{"formula": "ordered GeS0.5Se1.5", "sg": "Cm, No. 8", "xc": "rVV10", "me* [m0]": 0.46}
{"formula": "Li2ReBr6", "sg": "R-3, No. 148", "xc": "BEEF-vdW", "remark": "not the ground state; doubtful", "me* [m0]": 2.09}
{"formula": "Ca3ZnN2O", "sg": "P4/mmm, No. 123", "xc": "PBEsol", "me* [m0]": 1.02}
{"formula": "ordered Cd0.8Zn0.2S", "sg": "I-4m2, No. 119", "xc": "LDA", "me* [m0]": 0.12}
{"formula": "CdMnSe2", "sg": "Pmm2, No. 25", "xc": "r2SCAN", "remark": "not the ground state", "me* [m0]": 0.09}
{"formula": "SrSn2Te3", "sg": "P-3m1", "xc": "PBEsol", "me* [m0]": 0.16}
{"formula": "NaLiZnSiSe4", "sg": "Pc, No. 7", "xc": "HSE06", "me* [m0]": 0.29}
{"formula": "MgZn3SeTe2S", "sg": "Pm, No. 6", "xc": "TASK", "me* [m0]": 0.21}
{"formula": "Li2PbGeSeS3", "sg": "Cm, No. 8", "xc": "PBEsol", "me* [m0]": 0.36}
{"formula": "CaAuF5", "sg": "P-1, No. 2", "xc": "vdW-DF-cx", "remark": "doubtful", "me* [m0]": 3.97}
{"formula": "Ga7P3As3Sb", "sg": "R3m, No. 160", "xc": "r2SCAN", "remark": "doubtful: the gap is so narrow that the bands may be inverted", "me* [m0]": 0.08}
{"formula": "MgCuAgHfTe4", "sg": "I-4", "xc": "optB88-vdW", "me* [m0]": 0.69}